Calculated properties

According to DFT-LDA, the tetragonal intermetallic MnNiZn2 (110) surface (space group P4/mmm) (3.7 Å film) has a surface energy of 2.02 J/m². At the DFT-LDA level, the (001) surface of MgHf2O5 (space group Cmcm) (15.5 Å film) (remark: doubtful: it includes the strain energy of another functional's geometry) shows a surface energy of 2.13 J/m². At the r2SCAN meta-GGA level, the B1 scandium monosulphide (110) surface (9.1 Å film) shows a surface energy of 1.14 J/m². According to DFT (PBEsol), the rhombohedral dibarium nitride (11-20) surface (space group R-3m) (3.9 Å film) has a surface energy of 0.22 J/m². According to PET-OMat-S (machine-learned potential), the orthorhombic ordered Ga0.4Al0.6P0.4As0.6 (100) surface (space group Imm2) (4.0 Å film) has a surface energy of 0.57 J/m². At the DFT (PBEsol) level, the wurtzite mercuric telluride (10-10) surface (space group P63mc) (4.0 Å film) shows a surface energy of 0.15 J/m². At the MACE-MPA-0 (machine-learned potential) level, the (11-20) face of hexagonal LiGaGe (lithium gallium germanide) (space group P63mc) (6.3 Å film) shows a surface energy of 0.58 J/m². At the DFT-LDA level, the monoclinic ordered Ga0.8Al0.2P0.2As0.8 (010) surface (space group Cm) (7.9 Å film) (remark: doubtful: it includes the strain energy of another functional's geometry) shows a surface energy of 0.86 J/m². At the DFT (PBE) level, the (100) surface of LuTiO3Cl (space group C2/m) (9.5 Å film) shows a surface energy of 0.91 J/m². At the PET-OMAD-S (machine-learned potential) level, the orthorhombic intermetallic Ca2In (010) surface (space group Pnma) (5.3 Å film) shows a surface energy of 0.50 J/m². At the DFT-LDA level, the (10-10) face of trigonal Zr2VN3 (zirconium vanadium nitride) (space group P-3m1) (10.9 Å film) (remark: doubtful: it includes the strain energy of another functional's geometry) shows a surface energy of 2.75 J/m². At the DFT (PBEsol) level, the (100) face of tetragonal LaScGe (lanthanum scandium germanide) (space group I4/mmm) (6.5 Å film) shows a surface energy of 1.27 J/m². At the r2SCAN+D3(BJ) level, the cubic HfO6SiSr2 (110) surface (space group Fm-3m) (8.2 Å film) (remark: doubtful: it includes the strain energy of another functional's geometry) shows a surface energy of 2.84 J/m². According to PBE+D3(BJ), the (100) surface of Ga2Al3As5 (space group I-4m2) (6.1 Å film) (remark: doubtful: it includes the strain energy of another functional's geometry) has a surface energy of 0.96 J/m². According to CHGNet 0.3.0 (machine-learned potential), the orthorhombic ordered Hf0.5Zr0.5O2 (100) surface (space group Cmmm) (10.2 Å film) has a surface energy of 0.98 J/m². At the SevenNet-l3i5 (machine-learned potential) level, the rhombohedral intermetallic TiNbRu4Al2 (11-20) surface (space group R-3m) (6.4 Å film) shows a surface energy of 2.20 J/m². According to PET-OMat-S (machine-learned potential), the (11-20) surface of PdNiSeTe (space group P3m1) (7.9 Å film) has a surface energy of 0.42 J/m². According to DFT (PBEsol), the (11-20) surface of ZnSiAsSb (space group R3m) (4.1 Å film) has a surface energy of 0.53 J/m². According to DFT (PBEsol), the orthorhombic lithium metatitanate (010) surface (space group Immm) (7.9 Å film) has a surface energy of 0.59 J/m². At the DFT-LDA level, the (11-20) face of trigonal NiCo2Ge2 (nickel cobalt germanide) (space group P3m1) (7.7 Å film) shows a surface energy of 1.86 J/m². At the PET-OMAD-S (machine-learned potential) level, the (001) face of orthorhombic Mg2ZnO3 (magnesium zinc oxide) (space group Immm) (13.6 Å film) shows a surface energy of 2.17 J/m². At the PBE+D3(BJ) level, the (010) face of orthorhombic Mg5ZnO6 (magnesium zinc oxide) (space group Cmmm) (6.3 Å film) (remark: doubtful: it includes the strain energy of another functional's geometry) shows a surface energy of 1.34 J/m². At the PET-OMat-S (machine-learned potential) level, the (010) surface of AlBN2 (space group Cm) (6.7 Å film) shows a surface energy of 1.95 J/m². At the revPBE level, the (100) face of orthorhombic PdNiSi2 (palladium nickel silicide) (space group Pmn21) (6.8 Å film) (remark: doubtful: it includes the strain energy of another functional's geometry) shows a surface energy of 1.56 J/m². At the PET-MAD-S 1.6 (machine-learned potential) level, the orthorhombic ordered In0.5Al0.5N (010) surface (space group Pna21) (13.3 Å film) shows a surface energy of 1.89 J/m². According to MACE-MPA-0 (machine-learned potential), the T′-phase neodymium copper oxide (100) surface (3.9 Å film) has a surface energy of 0.94 J/m². According to EAM (force field), the (10-10) surface of NiAl (space group R-3m) (7.1 Å film) has a surface energy of 1.78 J/m². At the MACE-MPA-0 (machine-learned potential) level, the rock salt lead(II) selenide (001) surface (15.5 Å film) shows a surface energy of 0.18 J/m². When Ag (Fm-3m) is measured, the mean surface energy is 1.12 J/m² (solid at melting point). At the DFT (PBEsol) level, the (0001) surface of 4H-Ag (space group P63/mmc) (7.0 Å film) (remark: doubtful: the k-mesh, or the interpolation on it, may be too coarse) shows a surface energy of 1.04 J/m². According to DFT (PBEsol), the (11-20) surface of La2IrAgSb2 (space group R3m) (4.7 Å film) (remark: doubtful: it includes the strain energy of another functional's geometry) has a surface energy of 0.85 J/m². At the PW91 level, the (110) surface of Ti2CN (space group P4/mmm) (4.3 Å film) (remark: doubtful: it includes the strain energy of another functional's geometry) shows a surface energy of 1.65 J/m². According to r2SCAN meta-GGA, the rhombohedral yttrium monoaluminate (11-20) surface (space group R-3c) (10.5 Å film) (remark: doubtful: it includes the strain energy of another functional's geometry) has a surface energy of 1.52 J/m².